| Formula | Symmetry | Theory | Bulk modulus B_0 [GPa] |
|---|---|---|---|
| Mg6Pt | Cmcm | DFT-r2SCAN | 56 |